DFT results

At the PET-OMat-S (machine-learned potential) level, TiNiSi4 in R-3m shows an elastic constant C44 of 88.76 GPa.
At the PBE+D3(BJ) level, In$_3$Se$_2$S in Cm shows a volume of 28 Å³/atom.
At the r²SCAN+rVV10 level, a 2D slab of SnSb$_2$Se$_2$Te$_2$ in R3m (1-layer) (remark: doubtful) shows an electron affinity of 4.6 eV.
According to HSE, a 2D slab of Ge$_4$H has a theoretical smallest direct gap of 0.767 eV.
At the r²SCAN+D3(BJ) level, the (11-20) surface of Mg2SSe in P3m1 (8.3 Å film) shows an ionization energy of 6.7 eV.
According to GGA-PBEsol, Ir$_4$NiPd$_3$Ge$_3$Si$_5$ in Pm has a mean distance from Ni to its 10 nearest neighbours of 2.631 Å and a mean distance from Pd to its 10 nearest neighbours of 2.657 Å.
According to HSE06@PBE, a 2D slab of monoclinic indium(II) selenide (N = 3 layers) has an ionization energy of 5.8 eV.
At the r²SCAN level, a neutral palladium-on-yttrium antisite ($\mathrm{Pd_{Y}}$) in Y$_3$Pd$_4$ in R$\bar{3}$ (periodic cell with 28 atoms) shows a mean outward shift of the defect site's first shell of neighbours of -0.125 Å and a largest shift of a host atom of 0.441 Å.
According to optB88-vdW, TiW(0 1 0) in Cmmm (slab thickness = 9.1 Å) has a density of states within about 0.2 eV of the Fermi level of 1.488 states/eV per atom.
At the GGA-PBEsol level, the (010) surface of BaPSe3 in P21/c (8.1 Å film) shows a theoretical band gap of 0.1 eV.
At the MACE-MPA-0 (machine-learned potential) level, a neutral gallium-on-tellurium antisite ($\mathrm{Ga_{Te}}$) in CaGa$_2$GeTe in P6$_3$mc (30-atom supercell, elemental reference states) shows a formation energy of 1.1 eV.
According to GGA-PBEsol, bismuth oxysulphide in I4/mmm has a theoretical widest gap near the Fermi level of 0.771 eV and a theoretical gap between filled and empty levels of 0.771 eV.
According to r²SCAN+rVV10, a neutral Ir vacancy in IrPtPd2Si4 in Pm (32-atom cell) has a density of states within about 0.4 eV of the Fermi level of 0.208 states/eV per atom.
According to HSE06@PBE, a 2D slab of anhydrous lithium hydroxide in P4/nmm (N = 2 layers) has a theoretical band gap of 5.6 eV.
According to AM05, a 2D slab of HfTiS$_2$Se$_2$ has an electron affinity of 5.4 eV.
At the revPBE level, Cd$_3$Zn$_3$Se$_3$TeS$_2$ in Cm shows a mean electron effective mass of 0.09 m_e.
At the GGA-PBEsol level, SnSi$_4$C$_3$Ge$_2$ in P3m1 (remark: without LO-TO splitting) shows a highest zone-center phonon frequency of 761 cm-1.
At the GGA-PBEsol level, a neutral tellurium vacancy ($\mathrm{V_{Te}}$) in rock-salt stannous telluride (periodic cell with 32 atoms) shows a mean outward shift of the defect site's first shell of neighbours of -0.167 Å and a largest shift of a host atom of 0.554 Å.
According to GGA-PBE, a neutral selenium vacancy ($\mathrm{V_{Se}}$) in a sheet of HfSSe (periodic cell with 36 atoms) (remark: doubtful) has a work function of 4.8 eV.
According to PET-OMAD-S (machine-learned potential), Si$_3$Ge$_5$ in P1 has a volume of 20 Å³/atom.
At the WC level, Ta$_2$VC$_3$(1 1 0) in I4/mmm (slab thickness = 8.7 Å) (remark: doubtful: the k-mesh, or the interpolation on it, may be too coarse) shows a density of states within about 0.2 eV of the Fermi level of 0.469 states/eV per atom.
At the r²SCAN level, tungsten-site zirconium ($\mathrm{Zr_{W}}$) in WMo$_2$ in P$\bar{3}$m1 (site fraction 1/9) shows a lattice constant a of 4.482 Å, a lattice constant c of 2.750 Å, a mean distance from the doped site to its 8 nearest neighbours of 2.795 Å and a change in volume per atom of 1.116 %.
At the GGA-PBEsol level, the (110) surface of Si2N2O in Cmc21 (4.7 Å film) shows an ionization energy of 6.8 eV.
At the PW91 level, fcc elemental lead(0 0 1) (slab thickness = 14.8 Å) (remark: doubtful: the k-mesh, or the interpolation on it, may be too coarse) shows a density of states within about 0.2 eV of the Fermi level of 0.469 states/eV per atom.
At the GGA-PBE level, the (11-20) surface of CdZnO2 in R3m (6.9 Å film) shows a theoretical smallest direct gap of 0.906 eV.
According to HSE, Tl2CrMnCl6 in P4/mmm has a largest spin moment on one atom of 4.577 μB.
According to r²SCAN, HfNiSi$_2$ in Pmn2$_1$ has a density of states within about 0.2 eV of the Fermi level of 0.271 states/eV per atom.
According to GGA-PBEsol, beryllium-site arsenic ($\mathrm{As_{Be}}$) in CsCl-type BeCo (site fraction 1/16) (remark: doubtful) has a net spin moment of the cell of 3.426 μB.
At the GGA-PBEsol level, Mn$_4$Cu(10$\bar{1}$1) in R$\bar{3}$m (slab thickness = 4.2 Å) (remark: doubtful) shows a surface energy of 3.2 J/m2.
According to vdW-DF-C09, GeSb$_2$Se$_4$(11$\bar{2}$0) in R$\bar{3}$m (slab thickness = 5.8 Å) has a theoretical band gap of 0.0 eV.
At the LDA+U level, strontium manganese trioxide in P6$_3$/mmc (remark: not the ground state) shows a volume of 12 Å³/atom.
At the GGA-PBE level, a neutral hydrogen interstitial ($\mathrm{H_{i}}$) in spinel magnesium gallium oxide in Fd$\bar{3}$m (28-atom supercell, elemental reference states) (remark: doubtful: it includes the strain energy of another functional's geometry) shows a formation energy of 3.4 eV.